At the LDA level, monoclinic Ti10AlGa in C2/m, No. 12 (remark: doubtful: it includes the strain energy of another functional's geometry) shows a formation energy from the elements of -0.18 eV per atom. According to N12, monoclinic LuYO3 in P2_1/m, No. 11 (remark: doubtful: it includes the strain energy of another functional's geometry) has a formation energy from the elements of -3.34 eV per atom. According to LDA, trigonal CuCdZnO3 in P-3m1, No. 164 (remark: doubtful: it includes the strain energy of another functional's geometry) has a formation energy from the elements of -1.11 eV per atom. At the r2SCAN+D3(BJ) level, cubic Fr2KLaI6 in Fm-3m, No. 225 shows a formation energy from the elements of -1.95 eV per atom. According to RPA@r2SCAN, hexagonal AgCuSi in P-6m2, No. 187 has a formation energy from the elements of 0.25 eV per atom. According to rVV10, monoclinic PSI in C2/m, No. 12 has a formation energy from the elements of -0.27 eV per atom. According to PBEsol, Mg2Zn3S2Se3 in R3m has a formation energy from the elements of -0.94 eV per atom. At the WC level, KRbLaBiSe4 in P2/m (remark: doubtful: it includes the strain energy of another functional's geometry) shows a formation energy from the elements of -1.29 eV per atom. At the HSE06 level, monoclinic Na2CaSnSTe3 in Cm, No. 8 shows a formation energy from the elements of -0.95 eV per atom. At the vdW-DF2 level, orthorhombic Hg4MnSe2Te3 in Imm2, No. 44 (remark: not the ground state; doubtful: it includes the strain energy of another functional's geometry) shows a formation energy from the elements of 0.05 eV per atom. At the r2SCAN+rVV10 level, Ga4BP5 in I-4m2 (remark: doubtful: it includes the strain energy of another functional's geometry) shows a formation energy from the elements of -0.37 eV per atom. At the r2SCAN+SOC level, trigonal Ga3SbN3As in P3m1, No. 156 shows a formation energy from the elements of -0.11 eV per atom. According to SOGGA, rhombohedral Ti2InN in R-3m, No. 166 has a formation energy from the elements of -1.21 eV per atom. According to HSE06, tetragonal BaBiO2I in I4mm, No. 107 has a formation energy from the elements of -1.80 eV per atom. According to rSCAN, Hf2MoAl3 in R-3m (remark: doubtful: it includes the strain energy of another functional's geometry) has a formation energy from the elements of -0.46 eV per atom. At the r2SCAN+SOC level, trigonal BaScCu2Si2 in P-3m1, No. 164 shows a formation energy from the elements of -0.55 eV per atom.